Within r2SCAN+rVV10, Ca4ZnO5 (R-3m) is found to have a crystal density of 3.99 g/cm3, a formation energy ΔE_cp relative to the most competing phases of 48 meV per atom and a cohesion energy of 5.39 eV atom⁻¹.